crystal & space group & functional & remark & result \\
\hline
BaSrAuSb & #216 & HSE06 with spin–orbit coupling & - & carrier concentration n = p in the undoped material at 600 K 2.7e+16 per cm³; carrier concentration n = p in the undoped material at 900 K 8.8e+17 per cm³ \\
Pd3TlH & #221 & r2SCAN with spin–orbit coupling & The undoped crystal's own electrons and holes change the coefficient by 10 μV/K or more up to 10²¹ per cm³ at 300 K, up to 10²¹ at 600 K and up to 10²¹ at 900 K, and the second set's often at heavier doping and lower temperature too. Those values hang on the overlap, and on giving electrons and holes the same relaxation time. r2SCAN can close a real gap. HSE06 gives these bands no gap & carrier concentration n = p in the undoped material at 300 K 8.5e+20 per cm³; carrier concentration n = p in the undoped material at 600 K 8.8e+20 per cm³; carrier concentration n = p in the undoped material at 900 K 9.2e+20 per cm³ \\
Sr4PtTi3O12 & #83 & r2SCAN with spin–orbit coupling & The undoped crystal's own electrons and holes change the coefficient by 10 μV/K or more up to 10¹⁸ per cm³ at 900 K, and the second set's often at heavier doping and lower temperature too. Those values hang on the gap, and on giving electrons and holes the same relaxation time. r2SCAN usually makes a gap too narrow. HSE06 gives these bands a gap of 2.66 eV & carrier concentration n = p in the undoped material at 900 K 3.2e+16 per cm³ \\
BaSrMgP2 & #36 & HSE06 with spin–orbit coupling & - & carrier concentration n = p in the undoped material at 900 K 1.3e+15 per cm³ \\
ThSe3 & P21/m & r2SCAN with spin–orbit coupling & The undoped crystal's own electrons and holes change the coefficient by 10 μV/K or more up to 10¹⁸ per cm³ at 900 K, and the second set's often at heavier doping and lower temperature too. Those values hang on the gap, and on giving electrons and holes the same relaxation time. r2SCAN usually makes a gap too narrow. HSE06 gives these bands a gap of 2.04 eV & carrier concentration n = p in the undoped material at 900 K 5.6e+16 per cm³ \\
Ti2TeSe6 & #12 & HSE06 with spin–orbit coupling & - & carrier concentration n = p in the undoped material at 300 K 1.6e+16 per cm³; carrier concentration n = p in the undoped material at 600 K 2.2e+18 per cm³; carrier concentration n = p in the undoped material at 900 K 1.6e+19 per cm³ \\
Ag2SnTe2S & #36 & r2SCAN with spin–orbit coupling & The undoped crystal's own electrons and holes change the coefficient by 10 μV/K or more up to 10¹⁹ per cm³ at 300 K, up to 10²⁰ at 600 K and up to 10²⁰ at 900 K, and the second set's often at heavier doping and lower temperature too. Those values, of which some even have their sign reversed, hang on the gap, and on giving electrons and holes the same relaxation time. r2SCAN usually makes a gap too narrow. HSE06 gives these bands a gap of 0.52 eV & carrier concentration n = p in the undoped material at 300 K 3.9e+17 per cm³; carrier concentration n = p in the undoped material at 600 K 4.4e+18 per cm³; carrier concentration n = p in the undoped material at 900 K 1.9e+19 per cm³ \\
orthorhombic GeS & Pnma & HSE06 with spin–orbit coupling & - & carrier concentration n = p in the undoped material at 900 K 4.9e+15 per cm³ \\
Ge3TeSe2 & P21/m & r2SCAN with spin–orbit coupling & The undoped crystal's own electrons and holes change the coefficient by 10 μV/K or more up to 10¹⁸ per cm³ at 300 K, up to 10¹⁹ at 600 K and up to 10²⁰ at 900 K, and the second set's often at heavier doping and lower temperature too. Those values, of which some even have their sign reversed, hang on the gap, and on giving electrons and holes the same relaxation time. r2SCAN usually makes a gap too narrow. HSE06 gives these bands a gap of 0.42 eV & carrier concentration n = p in the undoped material at 300 K 1.5e+17 per cm³; carrier concentration n = p in the undoped material at 600 K 4.4e+18 per cm³; carrier concentration n = p in the undoped material at 900 K 1.8e+19 per cm³ \\
Hf2ZrNiPd3As4 & #6 & HSE06 with spin–orbit coupling & - & carrier concentration n = p in the undoped material at 300 K 2.2e+20 per cm³; carrier concentration n = p in the undoped material at 600 K 2.6e+20 per cm³; carrier concentration n = p in the undoped material at 900 K 3.2e+20 per cm³ \\
Zn3Sb2 (trizinc diantimonide) & #12 & HSE06 with spin–orbit coupling & - & carrier concentration n = p in the undoped material at 300 K 3.7e+18 per cm³; carrier concentration n = p in the undoped material at 600 K 1.1e+19 per cm³; carrier concentration n = p in the undoped material at 900 K 2.1e+19 per cm³ \\
La3Au3Sb4 & #220 & HSE06 with spin–orbit coupling & - & carrier concentration n = p in the undoped material at 600 K 4.8e+16 per cm³; carrier concentration n = p in the undoped material at 900 K 1.2e+18 per cm³ \\